DFT results

| crystal | functional | remark | work of separation [J/m²] |
|---|---|---|---|
| cubic GaP(110) with a hexagonal Nb₂AlC(0001) overlayer | r2SCAN+rVV10 | this method failed a lab check: work of separation | 3.45 |